Computed values

crystal	system	method	remark	stable charge with the Fermi level at the VBM of amorphous In2O3 [e]	stable charge with the Fermi level at the CBM of amorphous In2O3 [e]
Ge on In's site with added H near the interface of amorphous HfO2 on amorphous In2O3	3.1 Å into the amorphous In2O3 from interface 1	r2SCAN	one site in one model; shallow levels aren't counted	4	2